formula, space group, system, theory, "closest potassium–selenium distance, charge state 0 [Å]", "distance of the K atom from the lattice site, charge 0 [Å]", "closest potassium–selenium distance, charge state -1 [Å]", "distance of the K atom from the lattice site, charge -1 [Å]", "closest potassium–selenium distance, charge state -2 [Å]", "distance of the K atom from the lattice site, charge -2 [Å]"
2H-WSe2, P63/mmc, K on W's site, HSE, 2.72, 0.31, 2.76, 0.09, 2.76, 0.04